DFT results

| formula | space group | case | functional | remark | result |
|---|---|---|---|---|---|
| Ni5Ga6 | No. 12 | - | GAM | - | DOS near E_F (about ±0.4 eV) 0.415 states/eV per atom |
| Nb | - | substitutional Pd, 1 in 32 | DFT (r2SCAN) | - | DOS near E_F (about ±0.4 eV) 1.284 states/eV per atom |
| Sc4HfTiNb2Ge4 | No. 121 | - | optB88-vdW | doubtful: it includes the strain energy of another functional's geometry | mixing energy relative to Sc2TiNbGe2 and Sc2HfNbGe2 in the P-4m2 structure 4.769 meV atom⁻¹ |
| MgY2Te4(110) slab | No. 12 | 12.2 Å film | BEEF-vdW | - | computed E_g 1.4 eV |
| Pd2Ni2AgIn5 | P3m1 | neutral In vacancy (site 4 of 5), 30-atom cell | DFT-PBEsol | - | DOS near E_F (about ±0.4 eV) 0.456 states/eV per atom |
| double perovskite Sr2FeMoO6(100) slab | No. 87 | 8.3 Å film | DFT (r2SCAN) | doubtful | average nearest-neighbor distance 1.983 Å; extent of the slab's atomic coordinates along the surface normal 7.997 Å; minimum atomic pair distance r_min 1.775 Å |
| Ga4TeSe3 | Pmn21 | Br substituting for Te, 1 in 4 | HSE06+D3(BJ) | doubtful | computed max. energy gap near E_F 1.059 eV |
| Li4Mg4BiAs3 | P-43m | - | DFT-PBEsol | doubtful | static dielectric constant 14 |
| HfMoZr4N6 | No. 6 | - | rMS-RPBEl | - | atomic volume 12 A^3/atom |
| Cu8In3Sn | No. 8 | neutral vacancy on the In sublattice (next to 12 Cu, 1 In and 3 Sn), 36-atom cell | DFT-PBEsol | - | DOS near E_F (about ±0.4 eV) 0.300 states/eV per atom |
| Sc3NiC4 | Immm | - | DFT-PBEsol | - | DOS near E_F (about ±0.2 eV) 0.281 states/eV per atom |
| WMo2Ge6(001) slab | No. 69 | 14.0 Å film | r²SCAN+rVV10 | doubtful: it includes the strain energy of another functional's geometry | specific surface energy 2.1 J/m2 |